Crystal, Space group, Case, Functional, DOS near EF (about ±0.4 eV) [states/eV per atom]
NbCoAl, Amm2, "neutral Co vacancy (site 1 of 3), 36-atom cell", vdW-DF-C09, 0.984